Simulation summary

CHGNet 0.3.0 (machine-learned potential) predicts that the Ni-Cu compound NiCu₃ (R3̄m) (-1% biaxial strain in the (0001) plane) has a volume per atom of 11.4 Å³ per atom.